Calculated properties

C [Fd-3m], Y on C's site, charge 0, spin 1/2, about Cs symmetry, nucleus: C with 4 C at 1.50 to 1.59 Å and 1 Y at 2.39 Å, 1.5 Å from the atom with the most spin, mean of 2 alike by PBEsol on HSE06 geometries -> ¹³C Fermi contact term a -8.48 MHz, b(¹³C) (where A∥ = a + 2b) 1.21 MHz, integrated spin magnetization in the atom's Voronoi volume 0.005 electrons
4H-carborundum, S$_\text{C}$-S$_\text{C}$ pair, 4H polytype, charge +1, spin 1/2, on the hexagonal site of C and the quasi-cubic site of C, about Cs symmetry, nucleus: C with 4 Si at 1.84 to 1.89 Å, 1.84 Å from the atom with the most spin by PBEsol on HSE06 geometries -> ¹³C Fermi contact term a 34.1 MHz, b(¹³C) (where A∥ = a + 2b) 1.18 MHz, integrated spin magnetization in the atom's Voronoi volume 0.029 electrons